DFT results

Task: estimate the the Bethe-Salpeter equation (on r2SCAN's bands, from HSE06's gap) result for BABF (#190) (gap: HSE06).
Answer: excitation energy of the lowest bright exciton (using the HSE06 band gap) 7.51 eV